crystal & space group & system & method & remark & result \\
\hline
HfV2O6 & C2/m & at 300 K & r²SCAN+U & - & cutoff frequency for 50% of the phonon heat transport 58 cm^-1; cutoff frequency for 90% of the phonon heat transport 317 cm^-1 \\
Rb$_{2}$Al$_{2}$Si$_{3}$O$_{10}$ & Fdd2, No. 43 & - & r2SCAN meta-GGA & - & refractive index for light polarized along the a axis 1.514; n$_{b}$ 1.519; index of refraction for c-polarized light 1.530 \\
BaLaAlO$_{4}$ & P2$_{1}$2$_{1}$2$_{1}$, No. 19 & calculated at 300 K & r2SCAN meta-GGA & - & ω at 50% κ$_{ph}$ accumulation (100 nm grains) 57 cm^-1; ω at 90% κ$_{ph}$ accumulation (100 nm grains) 250 cm^-1 \\
SrMg3(CO3)4 & R32 & - & r2SCAN meta-GGA & - & frequency of the highest phonon mode 1627 cm^-1; highest Γ-point LO phonon wavenumber 1627 cm^-1; centroid of the phonon DOS 576 cm^-1; Debye temperature from the mean phonon frequency 1104 K; widest phononic band gap 266 cm^-1; zero-point vibrational energy 107.1 meV per atom \\
TiSnO4 & Cm & at 600 K & r2SCAN meta-GGA & - & median mean free path of heat carriers 17 nm; thermal-conductivity-weighted median phonon group velocity 3.6 km s⁻¹; median lifetime of heat-carrying phonons 4.0 ps \\
Mg$_{2}$GaVO$_{6}$ & R3, No. 146 & - & r2SCAN meta-GGA & signs depend on the cell's orientation & Pockels tensor component r$_{33}$ (electronic part) 0.06 pm/V; Pockels tensor component r$_{13}$ (electronic part) 1.46 pm/V; Pockels tensor component r$_{51}$ (electronic part) 1.57 pm/V; Pockels tensor component r$_{22}$ (electronic part) 0.67 pm/V; Pockels tensor component r$_{41}$ (electronic part) 0.00 pm/V; Pockels tensor component r$_{11}$ (electronic part) 0.05 pm/V \\
BaPr2PdO5 & P4/mbm & - & r2SCAN meta-GGA & - & average on-site force constant of Ba 69 N/m; average on-site force constant of Pr 217 N/m; average on-site force constant of Pd 383 N/m; average on-site force constant of O 153 N/m \\
BaCo$_{2}$(AsO$_{4}$)$_{2}$ (barium cobalt arsenate) & R$\bar{3}$, No. 148 & - & r²SCAN+U & - & root-mean-square displacement of barium along the c axis at 298 K 0.114 angstrom; square root of the mean-square displacement (MSD) of Ba along an axis normal to c at 298 K 0.106 angstrom; root-mean-square displacement of cobalt along the c axis at 298 K 0.097 angstrom; square root of the mean-square displacement (MSD) of Co along an axis normal to c at 298 K 0.070 angstrom; root-mean-square displacement of arsenic along the c axis at 298 K 0.081 angstrom; square root of the mean-square displacement (MSD) of As along an axis normal to c at 298 K 0.067 angstrom \\
orthorhombic SiS2 & Ibam & - & r²SCAN+rVV10 & - & root-mean-square displacement of Si along one axis at 0 K 0.056 angstrom; root-mean-square displacement of S along one axis at 0 K 0.063 angstrom \\
SrLaScO$_{4}$ & Cmc2$_{1}$, No. 36 & holes & r²SCAN with spin–orbit coupling & - & peak τ-scaled power factor σS²/τ at 300 K 9.7 ×10¹⁰ W/(m K² s); peak τ-scaled power factor σS²/τ at 600 K 20 ×10¹⁰ W/(m K² s); peak τ-scaled power factor σS²/τ at 900 K 23 ×10¹⁰ W/(m K² s) \\
CuAlHfS4 & Imma & at 300 K & r2SCAN meta-GGA & - & median mean free path of heat carriers 88 nm; thermal-conductivity-weighted median phonon group velocity 2.6 km s⁻¹; median lifetime of heat-carrying phonons 28 ps \\
Zr$_{3}$SiC & Cmcm, No. 63 & - & r2SCAN meta-GGA & - & Drude plasma frequency in the a direction 5.1 eV; ω$_{p}$ (E ∥ b) 3.0 eV; plasma energy along the c axis 3.0 eV \\
AuTa2F12 & P-1 & - & r²SCAN+rVV10 & without LO-TO splitting & highest Γ-point phonon frequency 730 cm^-1 \\
CuPt3O8 & R-3m & at 300 K & r²SCAN+rVV10 & metallic, and in good metals electrons carry most of the heat; the lattice part leaves out scattering by electrons, so may be too high & lattice contribution to the thermal conductivity parallel to a 60 W m⁻¹ K⁻¹; LTC along the b-axis 60 W m⁻¹ K⁻¹; κ$_{ph}$ ∥ c 4.5 W m⁻¹ K⁻¹ \\
MgPSeS$_{2}$ & C2/m, No. 12 & calculated at 300 K & r²SCAN+rVV10 & - & median mean free path of heat carriers 65 nm; thermal-conductivity-weighted median phonon group velocity 3.1 km s⁻¹; median lifetime of heat-carrying phonons 19 ps \\
SrCuO$_{2}$(O$_{2}$) & P$\bar{1}$, No. 2 & - & r2SCAN meta-GGA & - & average on-site force constant of Sr 106 N/m; average on-site force constant of Cu 407 N/m; average on-site force constant of O 241 N/m \\
NaGaCl$_{4}$ (sodium tetrachlorogallate) & P2$_{1}$2$_{1}$2$_{1}$, No. 19 & holes & r²SCAN with spin–orbit coupling & The holes are so heavy that they may hop rather than move in bands, which the calculation assumes & Seebeck coefficient (1e+18 cm⁻³ doping, 900 K) 848 μV K⁻¹; Seebeck coefficient (1e+19 cm⁻³ doping, 900 K) 649 μV K⁻¹; Seebeck coefficient (1e+20 cm⁻³ doping, 900 K) 451 μV K⁻¹; Seebeck coefficient (1e+21 cm⁻³ doping, 900 K) 253 μV K⁻¹ \\
β-LiSn & I41/amd & - & r2SCAN meta-GGA & - & temperature coefficient of resistivity at 300 K 0.35 % per K; ρ(77 K) 4.0 uOhm cm; electrical resistivity ρ at 300 K of a 8 nm wire oriented along the most favourable of the three axes 45 uOhm cm; electronic mean free path λ at T = 300 K weighted by contribution to the current 10 nm; Drude scattering time τ at 300 K 9.7 fs; electronic contribution to the thermal conductivity at 300 K (Wiedemann–Franz law) 34 W m⁻¹ K⁻¹ \\
Ba$_{2}$SiTe$_{2}$S$_{2}$ & P2$_{1}$/m, No. 11 & - & r²SCAN and r²SCAN+rVV10 & - & maximum polar-mode LO frequency ω$_{LO}$ 527 cm^-1 \\
cubic ytterbium(II) hydride & - & - & r2SCAN meta-GGA & - & density of states at the Fermi level with spin-orbit coupling 1.55 per eV per atom \\
LiBeP & P4/nmm, No. 129 & calculated at 300 K & r2SCAN meta-GGA & - & lattice contribution to the thermal conductivity parallel to a 11 W m⁻¹ K⁻¹; LTC along the b-axis 11 W m⁻¹ K⁻¹; κ$_{ph}$ ∥ c 5.0 W m⁻¹ K⁻¹ \\
RhSF & P3m1 & at 300 K & r²SCAN+rVV10 & - & cutoff frequency for 50% of the phonon heat transport 94 cm^-1; cutoff frequency for 90% of the phonon heat transport 164 cm^-1 \\
ordered Ba$_{1.5}$Sr$_{0.5}$CaWO$_{6}$ & P1, No. 1 & calculated at 300 K & r2SCAN meta-GGA & - & median mean free path of heat carriers 2.5 nm; thermal-conductivity-weighted median phonon group velocity 2.1 km s⁻¹; median lifetime of heat-carrying phonons 1.6 ps \\
ordered ZnTe$_{0.75}$Se$_{0.25}$ & P$\bar{4}$3m, No. 215 & - & r2SCAN meta-GGA & - & lattice dilation term of the bandgap temperature coefficient at 300 K -0.08 meV/K; implicit (lattice dilation) part of the zero-point bandgap correction -13 meV; implicit (lattice dilation) shift of E$_{g}$ at 300 K from its static-lattice value -28 meV \\
VOF$_{3}$ (vanadium trifluoride oxide) & P2$_{1}$/c, No. 14 & calculated at 300 K & r²SCAN+rVV10 & - & median mean free path of heat carriers 7.3 nm; thermal-conductivity-weighted median phonon group velocity 2.3 km s⁻¹; median lifetime of heat-carrying phonons 2.7 ps \\
MgSiP$_{2}$ (magnesium silicon diphosphide) & Pna2$_{1}$, No. 33 & - & r2SCAN meta-GGA & - & averaged LO-phonon energy E$_{LO}$ 55 meV \\
BaAgP & P6$_{3}$/mmc, No. 194 & calculated at 600 K & r²SCAN+rVV10 & - & 100 × F$_{cubic}$/F$_{harmonic}$ at classical thermal displacements 29; percentage share of four-phonon interactions in the scattering of heat-conducting phonons 20; wave-like tunneling share of κ$_{L}$ in percent 5 \\
Nd$_{4}$Cu$_{2}$O$_{7}$ & C2/m, No. 12 & - & r2SCAN meta-GGA & - & frequency of the highest phonon mode 669 cm^-1; highest Γ-point LO phonon wavenumber 659 cm^-1; centroid of the phonon DOS 274 cm^-1; Debye temperature from the mean phonon frequency 526 K; widest phononic band gap 0 cm^-1; zero-point vibrational energy 51.0 meV per atom \\
ordered Hg$_{0.5}$Cd$_{0.5}$Te$_{0.5}$S$_{0.5}$ & R3m, No. 160 & - & r²SCAN with spin–orbit coupling & The undoped crystal's own electrons and holes change the coefficient by 10 μV/K or more up to 10¹⁹ per cm³ at 300 K, up to 10¹⁹ at 600 K and up to 10²⁰ at 900 K, and the second set's often at heavier doping and lower temperature too. Those values, of which some even have their sign reversed, hang on the gap, and on giving electrons and holes the same relaxation time. r2SCAN can close a real gap. HSE06 gives these bands a gap of 0.04 eV & Seebeck coefficient at zero doping and 300 K with 1/τ(E) ∝ DOS(E) -47 μV K⁻¹; Seebeck coefficient at zero doping and 600 K with 1/τ(E) ∝ DOS(E) -85 μV K⁻¹; Seebeck coefficient at zero doping and 900 K with 1/τ(E) ∝ DOS(E) -87 μV K⁻¹ \\
FeAl$_{3}$ (iron trialuminide) & P4$_{2}$/mnm, No. 136 & - & r2SCAN meta-GGA & - & average phonon frequency of the Fe atoms 274 cm^-1; average phonon frequency of the Al atoms 280 cm^-1 \\
Ba$_{2}$VO(PO$_{4}$)$_{2}$ & C2/c, No. 15 & - & r²SCAN+U & - & average on-site force constant of Ba 87 N/m; average on-site force constant of V 579 N/m; average on-site force constant of P 1000 N/m; average on-site force constant of O 322 N/m \\
CaAl9ZrO15(BO3) & P63/m & - & r2SCAN meta-GGA & - & centre of the most intense infrared absorption band 502 cm^-1; maximum IR mode intensity 3171 km/mol; summed IR intensity ΣI_IR 25660 km/mol; maximum polar-mode LO frequency ω$_{LO}$ 1355 cm^-1 \\